formula; symmetry; case; theory; remark; result
Ge3InIr4Sr2; C222; As substituting for Ge (As_Ge) (4-fold site), on 1 of 9 sublattice sites; DFT-LDA; doubtful: it includes the strain energy of another functional's geometry; substitution energy 0.2 eV
S6SeZn7; Cm; -; DFT (r2SCAN); -; "lattice constant a 12.73 Å; lattice constant b 3.840 Å; lattice constant c 11.51 Å"
Al7As2Sb5; Cm; neutral Al vacancy (site 7 of 7), 42-atom cell, from the pure elements; DFT (PBEsol); -; formation energy 2.3 eV
ordered SnS0.75Se0.5Te0.75; P3m1; neutral missing S atom (v_S) (site 1 of 3), supercell size: 36 atoms; r2SCAN+D3(BJ); -; density of states within about 0.4 eV of the Fermi level 0.223 states/eV per atom
InPd8Sn2; Immm; (001) surface plane, 18.2 Å thick; DFT (r2SCAN); -; work function 4.7 eV
Ni6Sn4InBi; Amm2; -; SevenNet-l3i5 (machine-learned potential); -; "transverse speed of sound in a polycrystal 1.762 km/s; elastic Debye temperature 226.5 K"
FeCoPt3Ni4; Cm; -; HSE12; -; net magnetic moment 1.2 μB per atom
Co3GaMg2; P6_3/mmc; -; hybrid DFT (HSE06); doubtful: it includes the strain energy of another functional's geometry; formation energy -0.2 eV per atom
Br6Fr2KY; Fm-3m; -; DFT (PBEsol); -; volume 40 Å³ per atom
α-NaO3V; -; (110) surface plane, 13.8 Å thick; DFT (r2SCAN); -; ionization potential 7.2 eV
IrNi5; C2/m; neutral Ir-on-Ni antisite (Ir_Ni) (site 1 of 3), 36-atom supercell, Ir-rich conditions; DFT (PBEsol); -; formation energy 0.1 eV
Mg4Zn3; P6/mmm; Ag substituting for Mg (Ag_Mg) (14-fold site), on 1 of 24 sublattice sites; PET-OMAD-S (machine-learned potential); -; substitution energy -0.3 eV
CuFe2Sc5; Fmmm; neutral missing Fe atom (v_Fe), supercell size: 32 atoms; DFT (r2SCAN); -; density of states within about 0.4 eV of the Fermi level 1.011 states/eV per atom
MoNb2TaW2; Amm2; neutral missing Mo atom (v_Mo), supercell size: 24 atoms; DFT (r2SCAN); -; density of states within about 0.4 eV of the Fermi level 0.789 states/eV per atom
CaRhN; P4/mmm; (110) surface, 7.5 Å film; r2SCAN+SOC; -; work function 3.6 eV
TlZnCl3; C2/m; (001) surface, 9.7 Å film; vdW-DF3-opt1; -; electron affinity 3.1 eV